| formula | symmetry | case | functional | remark | result | experiment |
|---|---|---|---|---|---|---|
| La2Ir4CuSi3 | P-4m2 | - | r2SCAN | - | lattice parameter a 4.174 Å; lattice parameter c 10.09 Å | - |
| KCl2 | C2/m | - | HSE06 | - | lattice parameter a 20.58 Å; cell parameter along the b axis 4.401 Å; lattice parameter c 4.478 Å; theoretical density 1.806 g cm⁻³; mean nearest-neighbour distance 2.697 Å; cell angle beta (conventional cell) 94.26 degrees | - |
| PtTe2 | - | atomically thin sheet | HSE06 | - | lattice parameter a 3.968 Å; height difference Δz between the highest and lowest atoms 2.764 Å | - |
| Cu4Ga3AlO8 | P-3m1 | - | r2SCAN | - | lattice parameter a 2.935 Å; lattice parameter c 22.81 Å | - |
| Sc4SiAsS2 | P2/m | Sn replacing As (Sn_{As}), on 1 of 4 sublattice sites | r2SCAN | - | lattice parameter a 6.574 Å; cell parameter along the b axis 3.792 Å; lattice parameter c 6.634 Å; doped-site bond distance d_avg, averaged over the 6 nearest neighbours 2.791 Å; volumetric strain based on volume per atom 1.515 % | - |
| orthorhombic Ba2SiO4 | - | Ca replacing Ba (Ca_{Ba}) (7-fold site), on 1 of 8 sublattice sites | r2SCAN | - | lattice parameter a 7.446 Å; cell parameter along the b axis 5.748 Å; lattice parameter c 10.16 Å; doped-site bond distance d_avg, averaged over the 7 nearest neighbours 2.577 Å; volumetric strain based on volume per atom -2.827 % | - |
| Cd5ZnTe6 | Pm | Bi replacing Te (Bi_{Te}) (site 5 of 6), on 1 of 12 sublattice sites | r2SCAN | - | lattice parameter a 7.919 Å; cell parameter along the b axis 4.589 Å; lattice parameter c 11.30 Å; doped-site bond distance d_avg, averaged over the 4 nearest neighbours 2.794 Å; volumetric strain based on volume per atom 0.483 % | - |
| Sc2W2C3 | P-1 | Ta replacing W (Ta_{W}), on 1 of 10 sublattice sites | r2SCAN | - | lattice parameter a 3.188 Å; cell parameter along the b axis 5.457 Å; lattice parameter c 5.703 Å; doped-site bond distance d_avg, averaged over the 4 nearest neighbours 2.133 Å; volumetric strain based on volume per atom 0.328 % | - |
| thortveitite-type Sc2Ge2O7 | - | Hf replacing Sc (Hf_{Sc}), on 1 of 6 sublattice sites | r2SCAN | - | lattice parameter a 6.588 Å; cell parameter along the b axis 8.689 Å; lattice parameter c 4.960 Å; doped-site bond distance d_avg, averaged over the 6 nearest neighbours 2.093 Å; volumetric strain based on volume per atom 1.123 % | - |
| MgCd2STe2 | Cm | Se substituting for Te (next to 2 Cd and 2 Mg), 1 in 12 | r2SCAN | - | lattice parameter a 14.65 Å; cell parameter along the b axis 4.440 Å; lattice parameter c 6.221 Å; doped-site bond distance d_avg, averaged over the 4 nearest neighbours 2.645 Å; volumetric strain based on volume per atom -1.226 % | - |
| trirutile Ta2VO6 | - | Al replacing vanadium (Al_{V}), on 1 of 4 sublattice sites | r2SCAN | not the ground state | lattice parameter a 4.740 Å; lattice parameter c 9.093 Å; doped-site bond distance d_avg, averaged over the 6 nearest neighbours 1.967 Å; volumetric strain based on volume per atom -1.507 % | - |
| α-Zn3P2 | P4_2/nmc | Se replacing Zn (Se_{Zn}) (site 3 of 3), on 1 of 24 sublattice sites | r2SCAN | - | lattice parameter a 8.087 Å; lattice parameter c 11.35 Å; doped-site bond distance d_avg, averaged over the 3 nearest neighbours 2.390 Å; volumetric strain based on volume per atom 1.493 % | - |
| Zr2RuZn | P4/mmm | Pt substituting for Ru, 1 in 8 | r2SCAN | - | lattice parameter a 3.286 Å; lattice parameter c 6.647 Å; doped-site bond distance d_avg, averaged over the 8 nearest neighbours 2.861 Å; volumetric strain based on volume per atom 0.408 % | - |
| Ca2IrRhGe4 | Amm2 | Al replacing Ge (Al_{Ge}) (next to 1 Ge, 2 Ir and 1 Rh), on 1 of 16 sublattice sites | r2SCAN | - | lattice parameter a 6.867 Å; cell parameter along the b axis 4.130 Å; lattice parameter c 10.67 Å; doped-site bond distance d_avg, averaged over the 4 nearest neighbours 2.566 Å; volumetric strain based on volume per atom -0.369 % | - |
| rocksalt InTe | - | I replacing Te (I_{Te}), on 1 of 16 sublattice sites | r2SCAN | - | lattice parameter a 6.265 Å; doped-site bond distance d_avg, averaged over the 6 nearest neighbours 3.251 Å; volumetric strain based on volume per atom 1.652 % | - |
| Ta2WMoS8 | P3m1 | Y replacing Ta (Y_{Ta}) (site 1 of 2), on 1 of 6 sublattice sites | r2SCAN+rVV10 | - | lattice parameter a 3.291 Å; lattice parameter c 24.69 Å; doped-site bond distance d_avg, averaged over the 6 nearest neighbours 2.635 Å; volumetric strain based on volume per atom 2.602 % | - |
| Hf5Zr2C3N4 | Cm | Bi replacing Zr (Bi_{Zr}) (next to 3 C and 3 N), on 1 of 6 sublattice sites | r2SCAN | - | lattice parameter a 5.656 Å; cell parameter along the b axis 3.265 Å; lattice parameter c 18.80 Å; doped-site bond distance d_avg, averaged over the 6 nearest neighbours 2.455 Å; volumetric strain based on volume per atom 1.626 % | - |
| eulytite (Bi4Si3O12) | - | Ti replacing Bi (Ti_{Bi}), on 1 of 8 sublattice sites | HSE06 | - | lattice parameter a 10.28 Å; doped-site bond distance d_avg, averaged over the 3 nearest neighbours 1.914 Å; volumetric strain based on volume per atom -2.299 % | - |
| SrYZn2Ga2 | C2/m | La replacing Sr (La_{Sr}), on 1 of 4 sublattice sites | r2SCAN | - | lattice parameter a 7.696 Å; cell parameter along the b axis 4.442 Å; lattice parameter c 7.773 Å; doped-site bond distance d_avg, averaged over the 14 nearest neighbours 3.469 Å; volumetric strain based on volume per atom -0.997 % | - |
| ferroelectric orthorhombic ZrO2 | - | Re replacing Zr (Re_{Zr}), on 1 of 8 sublattice sites | r2SCAN | - | lattice parameter a 5.330 Å; cell parameter along the b axis 5.053 Å; lattice parameter c 5.110 Å; doped-site bond distance d_avg, averaged over the 7 nearest neighbours 2.162 Å; volumetric strain based on volume per atom 0.605 % | - |
| Sr3Pd2Ge4 | - | (110)-oriented slab, thickness: approx. 8 Å, indexing: ordered cell | PBEsol | - | lattice parameter a 6.317 Å; cell parameter along the b axis 8.836 Å; mean nearest-neighbour distance 2.634 Å; height difference Δz between the highest and lowest atoms 6.376 Å | - |
| Sc2Ge3S3Te3 | R3m | P replacing S (P_{S}) (site 3 of 3), x_P = 11.1% | r2SCAN+rVV10 | - | lattice parameter a 3.876 Å; lattice parameter c 63.03 Å; doped-site bond distance d_avg, averaged over the 3 nearest neighbours 2.500 Å; volumetric strain based on volume per atom -0.657 % | - |
| TaMoReSe6 | - | As replacing Se (As_{Se}) (next to 1 Mo and 2 Re) in a sheet, on 1 of 18 sublattice sites | HSE06 | - | lattice parameter a 3.309 Å; cell parameter along the b axis 17.20 Å; height difference Δz between the highest and lowest atoms 3.383 Å; doped-site bond distance d_avg, averaged over the 3 nearest neighbours 2.522 Å; ΔA_atom/A_atom 0.267 % | - |
| TaCrGaC | P-3m1 | - | r2SCAN | - | lattice parameter a 3.006 Å; lattice parameter c 12.89 Å | - |
| HfTi3Cu2 | P4mm | - | r2SCAN | - | lattice parameter a 3.002 Å; lattice parameter c 10.67 Å; theoretical density 7.759 g cm⁻³; mean nearest-neighbour distance 2.704 Å; min. internuclear distance 2.647 Å | - |
| K2CaSnO4 | P2/m | Cl substituting for O (next to 1 Ca and 2 Sn), 1 in 16 | r2SCAN | - | lattice parameter a 5.915 Å; cell parameter along the b axis 3.434 Å; lattice parameter c 6.554 Å; volumetric strain based on volume per atom 6.378 % | - |
| Ca2Ir2GeSi | P4mm | - | r2SCAN | - | lattice parameter a 4.148 Å; lattice parameter c 6.954 Å | - |
| KH | Fm-3m | - | r2SCAN | - | lattice parameter a 5.654 Å | a = 5.698 Å (rocksalt) |
| SrSiO3 | Pm-3m | Bi replacing Sr (Bi_{Sr}), on 1 of 8 sublattice sites | PBEsol | - | lattice parameter a 3.683 Å; doped-site bond distance d_avg, averaged over the 12 nearest neighbours 2.579 Å; volumetric strain based on volume per atom 2.600 % | - |
| La4Ni3Pb4 | R3 | - | r2SCAN | - | lattice parameter a 9.852 Å; lattice parameter c 10.41 Å | - |
| SnTiO3 | P-1 | Bi replacing Sn (Bi_{Sn}), on 1 of 6 sublattice sites | HSE06 | - | lattice parameter a 3.691 Å; cell parameter along the b axis 6.304 Å; lattice parameter c 6.757 Å; doped-site bond distance d_avg, averaged over the 3 nearest neighbours 2.160 Å; volumetric strain based on volume per atom -1.630 % | - |
| SnGe5 | C2221 | N substituting for Ge (site 2 of 4), 1 in 20 | r2SCAN | - | lattice parameter a 5.785 Å; cell parameter along the b axis 17.05 Å; lattice parameter c 5.761 Å; doped-site bond distance d_avg, averaged over the 4 nearest neighbours 2.111 Å; volumetric strain based on volume per atom -4.303 % | - |